{"compound": "amorphous In-Ga-Zn oxide (In:Ga:Zn = 1:1:2)", "system": "Ga atom (bonded to 4 O; 3.59 Å from the defect) at an O vacancy (charge 0; the missing O was bonded to 1 In, 1 Ga and 1 Zn; nearest metals Ga at 1.4 Å, In at 1.8 Å, Zn at 2.4 Å, Zn at 3.2 Å and Zn at 3.3 Å)", "method": "DFT (r2SCAN)", "remark": "not checked against measurements; a learned potential made the glass; with the core hole its sign may differ", "initial-state Ga 1s binding-energy shift (relative to its element's mean in the defect-free film) [eV]": -0.33, "initial-state Ga 1s binding-energy shift (relative to the same atom without the defect) [eV]": -0.04}
{"compound": "a-In-Ga-O (cation ratio In:Ga = 1:2)", "system": "Ga atom (bonded to 5 O; 3.24 Å from the defect) at an O vacancy holding two H (charge 0; as two H on metals; the missing O was bonded to 1 In and 2 Ga; nearest metals Ga at 1.9 Å, In at 2.4 Å, In at 3.1 Å, Ga at 3.3 Å and Ga at 3.4 Å)", "method": "DFT (r2SCAN)", "remark": "not checked against measurements; a learned potential made the glass; includes a lasting rearrangement of the glass; with the core hole its sign may differ", "initial-state Ga 1s binding-energy shift (relative to its element's mean in the defect-free film) [eV]": 0.09, "initial-state Ga 1s binding-energy shift (relative to the same atom without the defect) [eV]": -0.07}
{"compound": "InGaZnO4 in the amorphous state", "system": "Ga atom (neighbours O at 1.88, 1.91 and 1.96 Å; H at 1.67 and 1.77 Å; nearest metal Zn at 3.04 Å; 1.67 Å from the defect) at an O vacancy holding two H (charge 0; as two H on metals; the missing O was bonded to 3 In and 1 Ga; nearest metals Ga at 1.7 Å, In at 2.1 Å, In at 2.3 Å, In at 2.6 Å and Zn at 3.4 Å)", "method": "DFT (r2SCAN)", "remark": "not checked against measurements; a learned potential made the glass; with the core hole its sign may differ", "initial-state Ga 1s binding-energy shift (relative to its element's mean in the defect-free film) [eV]": 0.62, "initial-state Ga 1s binding-energy shift (relative to the same atom without the defect) [eV]": 0.30}
{"compound": "amorphous Ga2O3", "system": "Ga atom (bonded to 4 O; 3.01 Å from the defect) at an O vacancy holding one H (charge +1; as H on metal; the missing O was bonded to 3 Ga; nearest metals Ga at 1.7 Å, Ga at 1.8 Å, Ga at 2.4 Å, Ga at 3.0 Å and Ga at 3.1 Å)", "method": "DFT (r2SCAN)", "remark": "not checked against measurements; a learned potential made the glass; includes a lasting rearrangement of the glass; without the cell's charged background, about 0.2 eV higher per unit of positive charge; with the core hole its sign may differ", "initial-state Ga 1s binding-energy shift (relative to its element's mean in the defect-free film) [eV]": -0.04, "initial-state Ga 1s binding-energy shift (relative to the same atom without the defect) [eV]": 0.07}
{"compound": "amorphous In-Ga-Zn oxide (In:Ga:Zn = 1:3:2)", "system": "Ga atom (bonded to 4 O; 3.67 Å from the defect) at an O vacancy holding one H (charge -1; as H on metal; the missing O was bonded to 3 Ga; nearest metals Ga at 1.4 Å, In at 2.1 Å, Zn at 2.4 Å, Ga at 3.3 Å and Ga at 3.4 Å)", "method": "DFT (r2SCAN)", "remark": "not checked against measurements; a learned potential made the glass; metals trap two of the electrons, and in HSE06 such forms are almost never as stable as charge +1; without the cell's charged background, about 0.2 eV higher per unit of positive charge; with the core hole its sign may differ", "initial-state Ga 1s binding-energy shift (relative to its element's mean in the defect-free film) [eV]": 0.18, "initial-state Ga 1s binding-energy shift (relative to the same atom without the defect) [eV]": 0.12}
{"compound": "amorphous In-Ga-Zn oxide (In:Ga:Zn = 2:3:1)", "system": "Ga atom (bonded to 5 O; 2.35 Å from the defect) at interstitial H (charge -1; as a hydroxyl; nearest metals Ga at 2.3 Å, Ga at 2.4 Å, Ga at 2.5 Å, In at 2.5 Å and In at 2.8 Å)", "method": "DFT (r2SCAN)", "remark": "not checked against measurements; a learned potential made the glass; it may ionize in a larger cell; metals trap two of the electrons, and in HSE06 such forms are almost never as stable as charge +1; without the cell's charged background, about 0.2 eV higher per unit of positive charge; with the core hole its sign may differ", "initial-state Ga 1s binding-energy shift (relative to its element's mean in the defect-free film) [eV]": -0.39, "initial-state Ga 1s binding-energy shift (relative to the same atom without the defect) [eV]": 0.12}
{"compound": "amorphous In-Ga-Zn oxide (In:Ga:Zn = 1:2:1)", "system": "Ga atom (bonded to 4 O; 2.23 Å from the defect) at interstitial H (charge -1; as H on metal; nearest metals In at 1.8 Å, Ga at 2.2 Å, Ga at 2.7 Å, Zn at 3.1 Å and In at 3.1 Å)", "method": "DFT (r2SCAN)", "remark": "not checked against measurements; a learned potential made the glass; usually not the lowest form at this charge; without the cell's charged background, about 0.2 eV higher per unit of positive charge; with the core hole its sign may differ", "initial-state Ga 1s binding-energy shift (relative to its element's mean in the defect-free film) [eV]": -0.23, "initial-state Ga 1s binding-energy shift (relative to the same atom without the defect) [eV]": 0.06}
{"compound": "a-In-Ga-O (cation ratio In:Ga = 1:5)", "system": "Ga atom (bonded to 5 O; to 6 O without the defect; 2.23 Å from the defect) at an O vacancy (charge +2; the missing O was bonded to 4 Ga; nearest metals Ga at 2.2 Å, Ga at 2.2 Å, Ga at 2.5 Å, Ga at 2.7 Å and Ga at 3.5 Å)", "method": "DFT (r2SCAN)", "remark": "not checked against measurements; a learned potential made the glass; without the cell's charged background, about 0.2 eV higher per unit of positive charge; with the core hole its sign may differ", "initial-state Ga 1s binding-energy shift (relative to its element's mean in the defect-free film) [eV]": -0.06, "initial-state Ga 1s binding-energy shift (relative to the same atom without the defect) [eV]": 0.48}
{"compound": "a-Ga-Zn-O (cation ratio Ga:Zn = 5:1)", "system": "Ga atom (bonded to 5 O; to 4 O without the defect; 2.56 Å from the defect) at interstitial H (charge -1; as a hydroxyl; nearest metals Ga at 2.6 Å, Zn at 2.7 Å, Ga at 3.1 Å, Ga at 3.2 Å and Ga at 3.3 Å)", "method": "DFT (r2SCAN)", "remark": "not checked against measurements; a learned potential made the glass; metals trap two of the electrons, and in HSE06 such forms are almost never as stable as charge +1; includes a lasting rearrangement of the glass; without the cell's charged background, about 0.2 eV higher per unit of positive charge; with the core hole its sign may differ", "initial-state Ga 1s binding-energy shift (relative to its element's mean in the defect-free film) [eV]": -0.47, "initial-state Ga 1s binding-energy shift (relative to the same atom without the defect) [eV]": -0.74}
{"compound": "a-In-Ga-O (cation ratio In:Ga = 1:1)", "system": "Ga atom (bonded to 5 O; 3.88 Å from the defect) at an O vacancy (charge +2; the missing O was bonded to 1 In and 2 Ga; nearest metals Ga at 1.8 Å, In at 2.3 Å, Ga at 2.7 Å, Ga at 2.8 Å and In at 3.2 Å)", "method": "DFT (r2SCAN)", "remark": "not checked against measurements; a learned potential made the glass; includes a lasting rearrangement of the glass; without the cell's charged background, about 0.2 eV higher per unit of positive charge; with the core hole its sign may differ", "initial-state Ga 1s binding-energy shift (relative to its element's mean in the defect-free film) [eV]": -0.14, "initial-state Ga 1s binding-energy shift (relative to the same atom without the defect) [eV]": -0.05}
{"compound": "In-Ga-Zn oxide (amorphous, 1:3:6 metal atomic ratio)", "system": "Ga atom (bonded to 4 O; 3.09 Å from the defect) at an O vacancy (charge 0; the missing O was bonded to 2 Ga and 1 Zn; nearest metals Ga at 1.3 Å, Ga at 1.7 Å, Zn at 2.3 Å, Ga at 3.1 Å and Zn at 3.1 Å)", "method": "DFT (r2SCAN)", "remark": "not checked against measurements; a learned potential made the glass; with the core hole its sign may differ", "initial-state Ga 1s binding-energy shift (relative to its element's mean in the defect-free film) [eV]": 0.56, "initial-state Ga 1s binding-energy shift (relative to the same atom without the defect) [eV]": 0.05}
{"compound": "In-Ga-Zn oxide (amorphous, 1:4:1 metal atomic ratio)", "system": "Ga atom (bonded to 5 O; 2.84 Å from the defect) at an O vacancy (charge 0; the missing O was bonded to 3 Ga; nearest metals Ga at 1.6 Å, Ga at 1.7 Å, Ga at 2.4 Å, Ga at 2.8 Å and Ga at 3.2 Å)", "method": "DFT (r2SCAN)", "remark": "not checked against measurements; a learned potential made the glass; with the core hole its sign may differ", "initial-state Ga 1s binding-energy shift (relative to its element's mean in the defect-free film) [eV]": 0.13, "initial-state Ga 1s binding-energy shift (relative to the same atom without the defect) [eV]": -0.03}